MgHgTe2 in R3m (on the lattice of MgCdTe2) was studied in revM06, where its calculated direct gap E_g,dir equals 2.525 eV.

Within PBEsol, ordered Ta1.5Nb0.5WAg in Pmm2 (remark: without LO-TO splitting) is found to have a highest phonon wavenumber at q = 0 (without LO–TO splitting) of 216 cm⁻¹.